{"compound": "amorphous In-Ga-Zn-O (In:Ga:Zn = 1:2:1)", "system": "In atom (bonded to 6 O; 3.51 Å from the defect) at interstitial H (charge +1; as a hydroxyl; nearest metals Ga at 2.4 Å, Zn at 2.6 Å, Ga at 2.7 Å, Ga at 3.3 Å and In at 3.4 Å)", "method": "LAK on r2SCAN geometries", "remark": "such values missed their lab check, which had only other elements; a learned potential made the glass", "¹¹⁵In quadrupolar coupling constant C_Q [MHz]": 204}
{"compound": "a-In-Ga-O (cation ratio In:Ga = 2:1)", "system": "In atom (bonded to 5 O and 1 H; to 6 O without the defect; 2.20 Å from the defect) at an O vacancy holding one H (charge -1; as H on metal; the missing O was bonded to 1 In and 2 Ga; nearest metals Ga at 1.8 Å, Ga at 2.0 Å, In at 2.4 Å, Ga at 2.8 Å and In at 3.1 Å)", "method": "r²SCAN", "remark": "such values missed their lab check, which had only other elements; a learned potential made the glass; it may ionize in a larger cell; metals trap two of the electrons, and in HSE06 such forms are almost never as stable as charge +1", "¹¹⁵In quadrupolar coupling constant C_Q [MHz]": 140, "asymmetry ηQ of the quadrupole coupling tensor": 0.51}
{"compound": "amorphous In2O3", "system": "In atom (bonded to 4 O; 3.78 Å from the defect) at interstitial H (charge -1; as H on metal; nearest metals In at 1.7 Å, In at 3.1 Å, In at 3.1 Å, In at 3.2 Å and In at 3.5 Å)", "method": "HSE06 on r2SCAN geometries", "remark": "such values missed their lab check, which had only other elements; a learned potential made the glass; usually not the lowest form at this charge; includes a lasting rearrangement of the glass", "¹¹⁵In quadrupolar coupling constant C_Q [MHz]": 294}
{"compound": "amorphous In-Zn oxide (In:Zn = 5:1)", "system": "In atom (bonded to 5 O; 3.85 Å from the defect) at an O vacancy (charge +2; the missing O was bonded to 1 In and 2 Zn; nearest metals In at 2.2 Å, Zn at 2.3 Å, Zn at 2.5 Å, In at 3.2 Å and In at 3.7 Å)", "method": "r²SCAN", "remark": "such values missed their lab check, which had only other elements; a learned potential made the glass", "¹¹⁵In quadrupolar coupling constant C_Q [MHz]": 200, "asymmetry ηQ of the quadrupole coupling tensor": 0.15}
{"compound": "a-In-Zn-O (cation ratio In:Zn = 2:1)", "system": "In atom (bonded to 5 O; 3.71 Å from the defect) at an O vacancy holding one H (charge +1; as H on metal; the missing O was bonded to 4 In; nearest metals In at 1.9 Å, In at 2.1 Å, In at 2.4 Å, In at 2.6 Å and In at 3.3 Å)", "method": "HSE06 on r2SCAN geometries", "remark": "such values missed their lab check, which had only other elements; a learned potential made the glass", "¹¹⁵In quadrupolar coupling constant C_Q [MHz]": -190}
{"compound": "amorphous In-Ga-Zn-O (In:Ga:Zn = 1:4:1)", "system": "In atom (bonded to 5 O at 2.03 to 2.36 Å), defect-free, quenched sample 3", "method": "r2SCAN with semicore states", "remark": "such values missed their lab check, which had only other elements; a learned potential made the glass", "¹¹⁵In quadrupolar coupling constant C_Q [MHz]": 95}
{"compound": "amorphous In-Ga-Zn-O (In:Ga:Zn = 5:1:6)", "system": "In atom (bonded to 6 O at 2.14 to 2.32 Å), defect-free, quenched sample 5", "method": "LAK on r2SCAN geometries", "remark": "such values missed their lab check, which had only other elements; a learned potential made the glass", "¹¹⁵In quadrupolar coupling constant C_Q [MHz]": 159}
{"compound": "amorphous In-Ga-Zn-O (In:Ga:Zn = 2:1:2)", "system": "In atom (bonded to 5 O and 1 H; to 6 O without the defect; 2.04 Å from the defect) at an O vacancy holding one H (charge -1; as H on metal; the missing O was bonded to 3 In and 1 Zn; nearest metals In at 1.8 Å, In at 2.2 Å, Zn at 2.2 Å, In at 2.3 Å and Zn at 3.7 Å)", "method": "HSE06 on r2SCAN geometries", "remark": "such values missed their lab check, which had only other elements; a learned potential made the glass; it may ionize in a larger cell; metals trap two of the electrons, and in HSE06 such forms are almost never as stable as charge +1", "¹¹⁵In quadrupolar coupling constant C_Q [MHz]": 111}
{"compound": "a-In-Ga-O (cation ratio In:Ga = 1:2)", "system": "In atom (bonded to 6 O at 2.05 to 2.36 Å), defect-free, quenched sample 8", "method": "r2SCAN with semicore states", "remark": "such values missed their lab check, which had only other elements; a learned potential made the glass", "¹¹⁵In quadrupolar coupling constant C_Q [MHz]": -371}
{"compound": "a-In-Zn-O (cation ratio In:Zn = 1:3)", "system": "In atom (bonded to 6 O; 3.52 Å from the defect) at an O vacancy (charge 0; the missing O was bonded to 2 In and 1 Zn; nearest metals Zn at 1.2 Å, In at 1.9 Å, In at 2.1 Å, Zn at 3.2 Å and Zn at 3.4 Å)", "method": "HSE06 on r2SCAN geometries", "remark": "such values missed their lab check, which had only other elements; a learned potential made the glass; the sign means little, as η is near 1", "¹¹⁵In quadrupolar coupling constant C_Q [MHz]": 81}
{"compound": "a-In-Zn-O (cation ratio In:Zn = 1:2)", "system": "In atom (bonded to 6 O; 3.44 Å from the defect) at two interstitial H from a split H2 (charge 0; as one H on metal and a hydroxyl; the metals nearest to either H are Zn at 1.6 Å, Zn at 2.4 Å, Zn at 2.4 Å, Zn at 2.5 Å and In at 2.6 Å)", "method": "r²SCAN", "remark": "such values missed their lab check, which had only other elements; a learned potential made the glass", "¹¹⁵In quadrupolar coupling constant C_Q [MHz]": 180, "asymmetry ηQ of the quadrupole coupling tensor": 0.33}
{"compound": "amorphous In-Ga-Zn-O (In:Ga:Zn = 2:1:3)", "system": "In atom (with a share of the trapped electrons; neighbours O at 2.23, 2.25, 2.32 and 2.40 Å; nearest metal Zn at 2.98 Å; 1.75 Å from the defect) at an O vacancy holding one H (charge -1; as H on metal; the missing O was bonded to 2 In and 2 Zn; nearest metals Zn at 1.5 Å, In at 1.7 Å, Zn at 2.1 Å, In at 2.5 Å and In at 3.5 Å)", "method": "LAK on r2SCAN geometries", "remark": "such values missed their lab check, which had only other elements; a learned potential made the glass; it may ionize in a larger cell; metals trap two of the electrons, and in HSE06 such forms are almost never as stable as charge +1", "¹¹⁵In quadrupolar coupling constant C_Q [MHz]": -200, "asymmetry ηQ of the quadrupole coupling tensor": 0.22}
{"compound": "amorphous In-Ga-Zn oxide (In:Ga:Zn = 1:1:4)", "system": "In atom (bonded to 4 O; to 5 O without the defect; 2.14 Å from the defect) at an O vacancy (charge 0; the missing O was bonded to 1 In, 1 Ga and 2 Zn; nearest metals Ga at 1.6 Å, Zn at 1.7 Å, In at 2.1 Å, Zn at 2.6 Å and Ga at 3.3 Å)", "method": "LAK on r2SCAN geometries", "remark": "such values missed their lab check, which had only other elements; a learned potential made the glass", "¹¹⁵In quadrupolar coupling constant C_Q [MHz]": 220}
{"compound": "non-crystalline InGaZnO4 formed by cooling at 3 kelvin per picosecond", "system": "In atom (bonded to 6 O; 3.89 Å from the defect) at an O vacancy with one H 2.2 Å away (charge -1; as H on metal; the missing O was bonded to 2 Ga and 1 Zn; the metals nearest to the vacant site are Ga at 1.6 Å, Ga at 1.6 Å, Zn at 2.1 Å, Ga at 3.2 Å and Zn at 3.4 Å)", "method": "HSE06 on r2SCAN geometries", "remark": "such values missed their lab check, which had only other elements; a learned potential made the glass; metals trap two of the electrons, and in HSE06 such forms are almost never as stable as charge +1", "¹¹⁵In quadrupolar coupling constant C_Q [MHz]": -201}
{"compound": "amorphous In-Ga-Zn oxide (In:Ga:Zn = 4:2:3)", "system": "In atom (with a share of the trapped electrons; neighbours O at 2.13, 2.20, 2.20 and 2.52 Å; nearest metal In at 2.96 Å; 4.1 Å from the defect) at an O vacancy holding one H (charge -1; as H on metal; the missing O was bonded to 1 In, 1 Ga and 1 Zn; nearest metals Ga at 1.8 Å, Zn at 2.5 Å, In at 2.6 Å, Zn at 3.0 Å and In at 3.5 Å)", "method": "r²SCAN", "remark": "such values missed their lab check, which had only other elements; a learned potential made the glass; it may ionize in a larger cell; metals trap two of the electrons, and in HSE06 such forms are almost never as stable as charge +1", "¹¹⁵In quadrupolar coupling constant C_Q [MHz]": -203, "asymmetry ηQ of the quadrupole coupling tensor": 0.57}
{"compound": "amorphous In-Ga-Zn oxide (In:Ga:Zn = 3:2:1)", "system": "In atom (bonded to 5 O at 2.11 to 2.21 Å), defect-free, quenched sample 4", "method": "LAK on r2SCAN geometries", "remark": "such values missed their lab check, which had only other elements; a learned potential made the glass; the sign means little, as η is near 1", "¹¹⁵In quadrupolar coupling constant C_Q [MHz]": 122}
{"compound": "amorphous In-Ga-Zn-O (In:Ga:Zn = 4:1:1)", "system": "In atom (bonded to 5 O; to 4 O without the defect; 2.83 Å from the defect) at interstitial H (charge +1; as a hydroxyl; nearest metals In at 2.5 Å, Zn at 2.5 Å, In at 2.6 Å, In at 2.8 Å and In at 3.0 Å)", "method": "r²SCAN", "remark": "such values missed their lab check, which had only other elements; a learned potential made the glass", "¹¹⁵In quadrupolar coupling constant C_Q [MHz]": -271, "asymmetry ηQ of the quadrupole coupling tensor": 0.75}
{"compound": "amorphous In-Ga oxide (In:Ga = 3:1)", "system": "In atom (bonded to 6 O; to 5 O without the defect; 2.52 Å from the defect) at interstitial H (charge +1; as a hydroxyl; nearest metals Ga at 2.5 Å, In at 2.5 Å, Ga at 2.7 Å, In at 2.7 Å and Ga at 3.0 Å)", "method": "HSE06 on r2SCAN geometries", "remark": "such values missed their lab check, which had only other elements; a learned potential made the glass; includes a lasting rearrangement of the glass", "¹¹⁵In quadrupolar coupling constant C_Q [MHz]": 322}
{"compound": "a-In-Zn-O (cation ratio In:Zn = 1:1)", "system": "In atom (bonded to 6 O; 3.80 Å from the defect) at an O vacancy holding one H (charge -1; as H on metal; the missing O was bonded to 3 In; nearest metals In at 2.1 Å, In at 2.2 Å, In at 2.3 Å, Zn at 3.1 Å and Zn at 3.2 Å)", "method": "LAK on r2SCAN geometries", "remark": "such values missed their lab check, which had only other elements; a learned potential made the glass; it may ionize in a larger cell; metals trap two of the electrons, and in HSE06 such forms are almost never as stable as charge +1", "¹¹⁵In quadrupolar coupling constant C_Q [MHz]": -74}
{"compound": "a-In-Ga-O (cation ratio In:Ga = 1:5)", "system": "In atom (bonded to 5 O; to 6 O without the defect; 2.30 Å from the defect) at an O vacancy (charge +2; the missing O was bonded to 1 In and 2 Ga; nearest metals Ga at 2.2 Å, In at 2.3 Å, Ga at 2.7 Å, Ga at 2.9 Å and Ga at 3.3 Å)", "method": "r²SCAN", "remark": "such values missed their lab check, which had only other elements; a learned potential made the glass", "¹¹⁵In quadrupolar coupling constant C_Q [MHz]": 207, "asymmetry ηQ of the quadrupole coupling tensor": 0.45}
{"compound": "amorphous In-Ga-Zn-O (In:Ga:Zn = 2:3:1)", "system": "In atom (bonded to 6 O; 2.60 Å from the defect) at interstitial H (charge +1; as a hydroxyl; nearest metals In at 2.5 Å, In at 2.6 Å, In at 2.8 Å, In at 2.9 Å and Ga at 3.1 Å)", "method": "r²SCAN", "remark": "such values missed their lab check, which had only other elements; a learned potential made the glass", "¹¹⁵In quadrupolar coupling constant C_Q [MHz]": 156, "asymmetry ηQ of the quadrupole coupling tensor": 0.79}
{"compound": "amorphous In-Ga oxide (In:Ga = 1:1)", "system": "In atom (bonded to 5 O; 3.74 Å from the defect) at an O vacancy (charge +2; the missing O was bonded to 1 In and 2 Ga; nearest metals Ga at 1.7 Å, Ga at 1.8 Å, In at 2.1 Å, Ga at 2.9 Å and Ga at 3.2 Å)", "method": "r²SCAN", "remark": "such values missed their lab check, which had only other elements; a learned potential made the glass; includes a lasting rearrangement of the glass; the sign means little, as η is near 1", "¹¹⁵In quadrupolar coupling constant C_Q [MHz]": -243, "asymmetry ηQ of the quadrupole coupling tensor": 0.92}
{"compound": "amorphous In-Ga-Zn oxide (In:Ga:Zn = 1:1:2)", "system": "In atom (bonded to 6 O; 3.86 Å from the defect) at an O vacancy holding one H (charge -1; as H on metal; the missing O was bonded to 2 In and 2 Zn; nearest metals Zn at 1.7 Å, Zn at 2.0 Å, In at 2.1 Å, In at 2.1 Å and In at 3.1 Å)", "method": "LAK on r2SCAN geometries", "remark": "such values missed their lab check, which had only other elements; a learned potential made the glass; it may ionize in a larger cell; metals trap two of the electrons, and in HSE06 such forms are almost never as stable as charge +1; the sign means little, as η is near 1", "¹¹⁵In quadrupolar coupling constant C_Q [MHz]": 178}
{"compound": "a-In-Zn-O (cation ratio In:Zn = 1:5)", "system": "In atom (bonded to 5 O; 3.81 Å from the defect) at an O vacancy with one H 2.2 Å away (charge -1; as H on metal; the missing O was bonded to 4 Zn; the metals nearest to the vacant site are Zn at 1.6 Å, Zn at 1.6 Å, Zn at 1.9 Å, Zn at 2.3 Å and Zn at 3.4 Å)", "method": "r²SCAN", "remark": "such values missed their lab check, which had only other elements; a learned potential made the glass; it may ionize in a larger cell; metals trap two of the electrons, and in HSE06 such forms are almost never as stable as charge +1", "¹¹⁵In quadrupolar coupling constant C_Q [MHz]": 248, "asymmetry ηQ of the quadrupole coupling tensor": 0.42}
{"compound": "amorphous In-Ga-Zn-O (In:Ga:Zn = 10:1:1)", "system": "In atom (bonded to 5 O; to 6 O without the defect; 3.97 Å from the defect) at interstitial H (charge -1; as H on metal; nearest metals In at 1.8 Å, In at 2.8 Å, Zn at 2.9 Å, Ga at 3.2 Å and In at 3.2 Å)", "method": "r²SCAN", "remark": "such values missed their lab check, which had only other elements; a learned potential made the glass; usually not the lowest form at this charge; includes a lasting rearrangement of the glass", "¹¹⁵In quadrupolar coupling constant C_Q [MHz]": -161, "asymmetry ηQ of the quadrupole coupling tensor": 0.86}